Computed values

When a 6-layer stack of BN in Ab Bc Ca Bc Ca Ab stacking (sites lettered from the bottom, anions in capitals) is calculated with rev-vdW-DF2 (remark: not checked against measurements), the electrostatic potential offset of layer 2 relative to layer 1 (averaged over each layer's atoms, layers labelled from the bottom) is 163.0 mV, the electrostatic potential offset of layer 3 relative to layer 2 (averaged over each layer's atoms, layers labelled from the bottom) is 137.3 mV, the electrostatic potential offset of layer 4 relative to layer 3 (averaged over each layer's atoms, layers labelled from the bottom) is -130.8 mV, the electrostatic potential offset of layer 5 relative to layer 4 (averaged over each layer's atoms, layers labelled from the bottom) is 134.7 mV and the electrostatic potential offset of layer 6 relative to layer 5 (averaged over each layer's atoms, layers labelled from the bottom) is 107.9 mV.
When a 5-layer stack of H-MoTe2 in AbA CaC BcB CaC AbA stacking (sites lettered from the bottom, anions in capitals) is calculated with rev-vdW-DF2 with spin-orbit coupling (remark: not checked against measurements), the electrostatic potential offset of layer 2 relative to layer 1 (averaged over each layer's atoms, layers labelled from the bottom) is 65.3 mV, the electrostatic potential offset of layer 3 relative to layer 2 (averaged over each layer's atoms, layers labelled from the bottom) is 56.2 mV, the electrostatic potential offset of layer 4 relative to layer 3 (averaged over each layer's atoms, layers labelled from the bottom) is -56.2 mV and the electrostatic potential offset of layer 5 relative to layer 4 (averaged over each layer's atoms, layers labelled from the bottom) is -65.3 mV.
When an AbA CaC AbA BcB AbA BcB-stacked 6-layer WSe₂ (sites lettered from the bottom, anions in capitals) is calculated with HSE06 on r2SCAN+rVV10 geometries (remark: not checked against measurements), the electrostatic potential offset of layer 2 relative to layer 1 (averaged over each layer's atoms, layers labelled from the bottom) is 51.4 mV, the electrostatic potential offset of layer 3 relative to layer 2 (averaged over each layer's atoms, layers labelled from the bottom) is -45.1 mV, the electrostatic potential offset of layer 4 relative to layer 3 (averaged over each layer's atoms, layers labelled from the bottom) is -45.1 mV, the electrostatic potential offset of layer 5 relative to layer 4 (averaged over each layer's atoms, layers labelled from the bottom) is 43.9 mV and the electrostatic potential offset of layer 6 relative to layer 5 (averaged over each layer's atoms, layers labelled from the bottom) is -51.3 mV.
We ran DFT-LDA on a 5-layer stack of InSe in AbbA BccB CaaC AbbA CaaC stacking (sites lettered from the bottom, anions in capitals) (remark: not checked against measurements) and found that its electrostatic potential offset of layer 2 relative to layer 1 (averaged over each layer's atoms, layers labelled from the bottom) is 7.7 mV, its electrostatic potential offset of layer 3 relative to layer 2 (averaged over each layer's atoms, layers labelled from the bottom) is -8.7 mV, its electrostatic potential offset of layer 4 relative to layer 3 (averaged over each layer's atoms, layers labelled from the bottom) is -16.9 mV and its electrostatic potential offset of layer 5 relative to layer 4 (averaged over each layer's atoms, layers labelled from the bottom) is -2.1 mV.
We ran HSE06 on r2SCAN+rVV10 geometries on 4-layer GaS with AbbA CaaC BccB CbbC stacking (sites lettered from the bottom, anions in capitals) (remark: not checked against measurements) and found that its electrostatic potential offset of layer 2 relative to layer 1 (averaged over each layer's atoms, layers labelled from the bottom) is 14.0 mV, its electrostatic potential offset of layer 3 relative to layer 2 (averaged over each layer's atoms, layers labelled from the bottom) is 7.3 mV and its electrostatic potential offset of layer 4 relative to layer 3 (averaged over each layer's atoms, layers labelled from the bottom) is -7.0 mV.
When an AbA/BcB/CaC/AbA/CaC/AbA-stacked 6-layer MoS₂ (sites lettered from the bottom, anions in capitals) is calculated with r2SCAN+rVV10 (remark: not checked against measurements), the electrostatic potential offset of layer 2 relative to layer 1 (averaged over each layer's atoms, layers labelled from the bottom) is -46.8 mV, the interlayer electron transfer from layer 1 up to layer 2 is 1.67 ×10¹² cm⁻², the electrostatic potential offset of layer 3 relative to layer 2 (averaged over each layer's atoms, layers labelled from the bottom) is -56.0 mV, the interlayer electron transfer from layer 2 up to layer 3 is 1.76 ×10¹² cm⁻², the electrostatic potential offset of layer 4 relative to layer 3 (averaged over each layer's atoms, layers labelled from the bottom) is -55.1 mV and the interlayer electron transfer from layer 3 up to layer 4 is 1.78 ×10¹² cm⁻².
When a 4-layer stack of GaSe in AbbA BccB CaaC BccB stacking (sites lettered from the bottom, anions in capitals) is calculated with HSE06 on r2SCAN+rVV10 geometries (remark: not checked against measurements), the electrostatic potential offset of layer 2 relative to layer 1 (averaged over each layer's atoms, layers labelled from the bottom) is -7.4 mV, the electrostatic potential offset of layer 3 relative to layer 2 (averaged over each layer's atoms, layers labelled from the bottom) is -15.8 mV and the electrostatic potential offset of layer 4 relative to layer 3 (averaged over each layer's atoms, layers labelled from the bottom) is 7.7 mV.